First-principles data

PbCO3 [#59] by SCAN (remark: doubtful) → direction-averaged hole mass mh (harmonic mean) 2.652 m0
C14H8O2 [P21/c] by rVV10 (remark: doubtful) → direction-averaged hole mass mh (harmonic mean) 5.853 m0
tetragonal AgGaS2, (100) plane strained biaxially by +3.6%, remaining dimensions unchanged by r2SCAN → direction-averaged hole mass mh (harmonic mean) 0.522 m0, median energy of optical excitations 5.756 eV, energy relative to the unstrained structure 22.63 meV/atom, mean in-plane stress σ∥ (positive = tensile) 4.454 GPa
LaLu2TaO7 [#63] by PBEsol → direction-averaged hole mass mh (harmonic mean) 1.472 m0
NaS [#64] by vdW-DF-cx → direction-averaged hole mass mh (harmonic mean) 1.540 m0
Al7P6Sb [#8], external pressure of 0.5 GPa by PBEsol → direction-averaged hole mass mh (harmonic mean) 0.343 m0
Ba4Zr3TiO12 [P4/mmm], at 6 GPa by r2SCAN+rVV10 (remark: doubtful) → direction-averaged hole mass mh (harmonic mean) 1.427 m0
PbH3BCl5NSi [#11] by rVV10 → direction-averaged hole mass mh (harmonic mean) 2.938 m0
ordered InOCl0.5Br0.5 [#25] by rev-vdW-DF2 (remark: doubtful) → direction-averaged hole mass mh (harmonic mean) 0.926 m0
BiS2 [C2/m] by r2SCAN+D3(BJ) → direction-averaged hole mass mh (harmonic mean) 0.323 m0
Pb2SnMgTe4 [#166] by r2SCAN → direction-averaged hole mass mh (harmonic mean) 0.137 m0
C12H12S4 [#14] by rVV10 (remark: doubtful: the cell isn't fully relaxed) → direction-averaged hole mass mh (harmonic mean) 0.910 m0